{"formula": "cubic Fr2AgSbI6", "sg": "Fm-3m", "xc": "r2SCAN+rVV10", "mean Fr Bader volume [Å³]": 46.5, "mean Ag Bader volume [Å³]": 19.9, "mean Sb Bader volume [Å³]": 22.8, "mean I Bader volume [Å³]": 48.2}
{"formula": "MgAl2O4", "sg": "P3m1", "xc": "r2SCAN meta-GGA", "mean Mg Bader volume [Å³]": 4.7, "mean Al Bader volume [Å³]": 3.3, "mean O Bader volume [Å³]": 13.6}
{"formula": "EuRu4Sb12", "sg": "Im-3", "xc": "r2SCAN meta-GGA", "mean Eu Bader volume [Å³]": 21.4, "mean Ru Bader volume [Å³]": 19.5, "mean Sb Bader volume [Å³]": 25.7}
{"formula": "tetragonal ZnAu2SiTe4", "sg": "I-42m", "xc": "r2SCAN+rVV10", "mean Au Bader volume [Å³]": 28.4, "mean Zn Bader volume [Å³]": 17.7, "mean Si Bader volume [Å³]": 17.7, "mean Te Bader volume [Å³]": 34.8}
{"formula": "orthorhombic KCuZrF7", "sg": "Cmcm", "xc": "r2SCAN+U", "mean K Bader volume [Å³]": 19.4, "mean Cu Bader volume [Å³]": 9.4, "mean Zr Bader volume [Å³]": 9.3, "mean F Bader volume [Å³]": 13.6}
{"formula": "orthorhombic Ti3Al2Sn", "sg": "Cmmm", "xc": "r2SCAN meta-GGA", "mean Ti Bader volume [Å³]": 13.1, "mean Al Bader volume [Å³]": 17.9, "mean Sn Bader volume [Å³]": 27.1}
{"formula": "Ca2Ag5F12", "sg": "P-1", "xc": "r2SCAN meta-GGA", "mean Ag Bader volume [Å³]": 17.2, "mean Ca Bader volume [Å³]": 11.2, "mean F Bader volume [Å³]": 13.5}
{"formula": "trigonal RbKNpBr6", "sg": "P-31c", "xc": "r2SCAN+U", "mean Rb Bader volume [Å³]": 30.5, "mean K Bader volume [Å³]": 22.8, "mean Np Bader volume [Å³]": 19.6, "mean Br Bader volume [Å³]": 44.8}
{"formula": "La2Au3GaAl4", "sg": "P-4m2", "xc": "r2SCAN meta-GGA", "mean La Bader volume [Å³]": 22.4, "mean Au Bader volume [Å³]": 33.2, "mean Ga Bader volume [Å³]": 23.2, "mean Al Bader volume [Å³]": 9.7}
{"formula": "C16H10CoN12", "sg": "C2/m", "xc": "r2SCAN+rVV10", "mean Co Bader volume [Å³]": 8.9, "mean C Bader volume [Å³]": 10.3, "mean N Bader volume [Å³]": 15.9, "mean H Bader volume [Å³]": 5.7}
{"formula": "monoclinic Pt8Cu3B2", "sg": "C2/m", "xc": "r2SCAN meta-GGA", "mean Pt Bader volume [Å³]": 17.8, "mean Cu Bader volume [Å³]": 10.1, "mean B Bader volume [Å³]": 5.4}
{"formula": "La6RuTe5", "sg": "C2/m", "xc": "r2SCAN+rVV10", "mean La Bader volume [Å³]": 24.6, "mean Ru Bader volume [Å³]": 35.9, "mean Te Bader volume [Å³]": 43.4}
{"formula": "rhombohedral Mg4PdPt2Au", "sg": "R-3m", "xc": "r2SCAN meta-GGA", "mean Mg Bader volume [Å³]": 5.3, "mean Pd Bader volume [Å³]": 23.6, "mean Pt Bader volume [Å³]": 28.6, "mean Au Bader volume [Å³]": 26.2}
{"formula": "monoclinic K(HF)2(AsF6)", "sg": "C2/m", "xc": "r2SCAN meta-GGA", "mean K Bader volume [Å³]": 20.6, "mean As Bader volume [Å³]": 5.0, "mean H Bader volume [Å³]": 1.1, "mean F Bader volume [Å³]": 15.8}
{"formula": "ZrPt2In7", "sg": "I4/mmm", "xc": "r2SCAN meta-GGA", "mean Zr Bader volume [Å³]": 17.8, "mean Pt Bader volume [Å³]": 25.0, "mean In Bader volume [Å³]": 21.8}
{"formula": "monoclinic RbAuBrCl2", "sg": "C2/m", "xc": "r2SCAN+rVV10", "mean Rb Bader volume [Å³]": 28.7, "mean Au Bader volume [Å³]": 21.8, "mean Br Bader volume [Å³]": 36.9, "mean Cl Bader volume [Å³]": 29.5}
{"formula": "monoclinic Ba6As2N", "sg": "P21/c", "xc": "r2SCAN+rVV10", "mean Ba Bader volume [Å³]": 36.2, "mean As Bader volume [Å³]": 45.5, "mean N Bader volume [Å³]": 19.5}
{"formula": "orthorhombic La2PdPtGe4", "sg": "Amm2", "xc": "r2SCAN meta-GGA", "mean La Bader volume [Å³]": 22.4, "mean Pd Bader volume [Å³]": 20.3, "mean Pt Bader volume [Å³]": 23.4, "mean Ge Bader volume [Å³]": 20.3}
{"formula": "orthorhombic VPdPt", "sg": "Imm2", "xc": "r2SCAN meta-GGA", "mean V Bader volume [Å³]": 9.8, "mean Pd Bader volume [Å³]": 15.5, "mean Pt Bader volume [Å³]": 18.0}
{"formula": "triclinic K2AgCeCl8", "sg": "P-1", "xc": "r2SCAN+rVV10", "mean K Bader volume [Å³]": 21.1, "mean Ag Bader volume [Å³]": 17.7, "mean Ce Bader volume [Å³]": 17.5, "mean Cl Bader volume [Å³]": 33.2}
{"formula": "MgPt6Al5", "sg": "C2/m", "xc": "r2SCAN meta-GGA", "mean Mg Bader volume [Å³]": 5.0, "mean Pt Bader volume [Å³]": 24.0, "mean Al Bader volume [Å³]": 5.3}
{"formula": "Cs2Pd(SO4)2", "sg": "P-1", "xc": "r2SCAN meta-GGA", "mean Cs Bader volume [Å³]": 37.0, "mean Pd Bader volume [Å³]": 19.2, "mean S Bader volume [Å³]": 3.6, "mean O Bader volume [Å³]": 16.6}
{"formula": "tetragonal LaY5Cu4", "sg": "P4/mmm", "xc": "r2SCAN meta-GGA", "mean La Bader volume [Å³]": 39.1, "mean Y Bader volume [Å³]": 18.9, "mean Cu Bader volume [Å³]": 25.9}
{"formula": "trigonal CoRhSb2", "sg": "P-3m1", "xc": "r2SCAN meta-GGA", "mean Co Bader volume [Å³]": 12.5, "mean Rh Bader volume [Å³]": 18.0, "mean Sb Bader volume [Å³]": 20.6}
{"formula": "RuRh2Au", "sg": "P4/mmm", "xc": "r2SCAN meta-GGA", "mean Ru Bader volume [Å³]": 13.2, "mean Rh Bader volume [Å³]": 14.2, "mean Au Bader volume [Å³]": 16.7}
{"formula": "tetragonal MnPt6Al", "sg": "P4/mmm", "xc": "r2SCAN meta-GGA", "mean Mn Bader volume [Å³]": 9.6, "mean Pt Bader volume [Å³]": 17.3, "mean Al Bader volume [Å³]": 5.0}
{"formula": "LaPd3Al2", "sg": "P6/mmm", "xc": "r2SCAN meta-GGA", "mean La Bader volume [Å³]": 22.1, "mean Pd Bader volume [Å³]": 23.6, "mean Al Bader volume [Å³]": 8.4}
{"formula": "orthorhombic Ca6Ag2Al", "sg": "Fmmm", "xc": "r2SCAN meta-GGA", "mean Ca Bader volume [Å³]": 19.7, "mean Ag Bader volume [Å³]": 54.2, "mean Al Bader volume [Å³]": 52.6}
{"formula": "orthorhombic Ni4Cu9Al11", "sg": "Cmmm", "xc": "r2SCAN meta-GGA", "mean Ni Bader volume [Å³]": 19.1, "mean Cu Bader volume [Å³]": 16.0, "mean Al Bader volume [Å³]": 7.6}
{"formula": "cubic Ba2LaVO6", "sg": "Fm-3m", "xc": "r2SCAN meta-GGA", "mean Ba Bader volume [Å³]": 23.4, "mean La Bader volume [Å³]": 17.1, "mean V Bader volume [Å³]": 6.1, "mean O Bader volume [Å³]": 13.7}
{"formula": "MgMnV4O12", "sg": "C2", "xc": "r2SCAN+U", "mean Mg Bader volume [Å³]": 4.8, "mean Mn Bader volume [Å³]": 9.6, "mean V Bader volume [Å³]": 7.4, "mean O Bader volume [Å³]": 16.5}
{"formula": "orthorhombic AgZrF5", "sg": "Immm", "xc": "r2SCAN meta-GGA", "mean Ag Bader volume [Å³]": 21.3, "mean Zr Bader volume [Å³]": 9.9, "mean F Bader volume [Å³]": 16.9}